First-principles data

r2SCAN run on rhombohedral Ni6Ti7 (10-11) surface in R-3m, slab thickness = 12.3 Å finished: work function Φ = 3.97 eV
r2SCAN run on Hf2Ni4ZnIn, (10-10) film, about 7 Å thick, with Pt for the outermost Ni finished: work function Φ = 4.50 eV
HSE12+SOC run on BiLu2O2, film, in (101) orientation,, approximately 7 Å thick, indexed in the unit cell of the ordered structure (remark: doubtful) finished: work function Φ = 2.70 eV
PBEsol run on tetragonal SnPd7Ge2 (100) surface in I4/mmm, slab thickness = 6.0 Å finished: work function Φ = 4.64 eV
PBEsol run on trigonal MnCr2 (0001) surface in P-3m1, slab thickness = 12.2 Å (remark: doubtful) finished: work function Φ = 4.09 eV
PBEsol run on tetragonal BiAlNi2Ti2 (110) surface in I-42d, slab thickness = 4.1 Å finished: work function Φ = 4.07 eV
PBEsol run on cubic SnCoIrSc (110) surface in F-43m, slab thickness = 8.9 Å finished: work function Φ = 4.06 eV
r2SCAN run on tetragonal NiPt4Co3 (100) surface in I4/mmm, slab thickness = 5.7 Å finished: work function Φ = 5.06 eV
r2SCAN+rVV10 run on orthorhombic PtNa2S2 (100) surface in Cmc21, slab thickness = 5.3 Å finished: work function Φ = 4.36 eV
HSE06 run on trigonal ZrHfAsP (11-20) surface in P-3m1, slab thickness = 5.5 Å finished: work function Φ = 3.99 eV
PBEsol run on hexagonal Ga3Ba (10-11) surface in P63/mmc, slab thickness = 10.9 Å finished: work function Φ = 3.57 eV
PBEsol run on MoTa, film, in (001) orientation,, roughly 11 Å in thickness, corresponding to a {110} face of the cubic parent finished: work function Φ = 4.80 eV